DFT results

When Ru substituting for Ta (site 2 of 2) in 4Hb-TaSe₂ (sublattice concentration 1/12) is calculated with HSE03, the density of states within about 0.4 eV of the Fermi energy is 0.345 states/eV per atom.